Simulation summary

1. amorphous InGaZnO4, O atom (bonded to 2 Ga and 1 Zn; 2.23 Å from the defect) at interstitial H (charge -1; as a hydroxyl; nearest metals Zn at 2.3 Å, Zn at 2.5 Å, Zn at 2.6 Å, In at 2.7 Å and Ga at 3.3 Å): LAK on r2SCAN geometries (remark: such values missed their lab check; a learned potential made the glass; it may ionize in a larger cell; metals trap two of the electrons, and in HSE06 such forms are almost never as stable as charge +1) NQCC C_Q for ¹⁷O 4.29 MHz